First-principles data

rVV10 run on B2 AgZn (remark: without LO-TO splitting) finished: top zone-centre optical mode = 144 cm⁻¹
PBEsol run on IrNiGeSi (space group Pmc21), -1% uniaxial strain along [010] finished: a-axis length = 3.455 angstrom, b-axis length = 5.856 angstrom, unit-cell edge length c = 5.405 angstrom, calculated density = 10.68 g/cm³, average distance from each atom to its closest neighbor = 2.352 angstrom, distance from germanium to the closest atom in its first coordination shell = 2.342 angstrom
PBE run on ReMoO6 (space group Pmm2), -4.5% uniaxial strain along [010] finished: mean density of states in a window of roughly ±0.2 eV centred on E_F = 0.167 states/eV per atom
PBE run on In2Al2PSbAs2 (space group C2) finished: calculated density = 4.498 g/cm³, average distance from each atom to its closest neighbor = 2.505 angstrom, a-axis length = 13.31 angstrom, b-axis length = 6.020 angstrom, unit-cell edge length c = 6.023 angstrom, interaxial angle β in the conventional cell = 116.2 °
r2SCAN run on InGaAs2 (space group R-3m), on the lattice of InGaSb2 (remark: doubtful) finished: ⟨v_F⟩ = 6.470 10⁵ m/s
PBE run on HfGe (space group Fm-3m) (remark: without LO-TO splitting) finished: top zone-centre optical mode = 217 cm⁻¹
SevenNet-l3i5 (machine-learned potential) run on Ga3ScO6 (space group R3) (remark: without LO-TO splitting) finished: top zone-centre optical mode = 635 cm⁻¹
PBE run on Pt2In3Ga (space group P-4m2), +2% uniaxial strain along [100], other dimensions held finished: mean density of states in a window of roughly ±0.2 eV centred on E_F = 0.424 states/eV per atom, strain energy = 2.826 meV per atom, uniaxial tensile stress (negative in compression) = 2.386 GPa
rev-vdW-DF2 run on Ca3SnI8 (space group P3m1), -1% biaxial strain in the (0001) plane finished: electron band mass = 0.41 mₑ
LDA run on anti-PbCl2-type Rb2S finished: energy difference ΔE with respect to the Fm-3m phase = 8.83 meV per atom
AM05 run on Na3As (space group P6_3/mmc) (remark: doubtful: the gap is so narrow that the bands may be crossed or inverted) finished: computed electronic band gap = 0.13 eV
SevenNet-0 (machine-learned potential) run on FePtPd3Ni3 (space group P-4m2) finished: elastic constant C44 = 68.47 GPa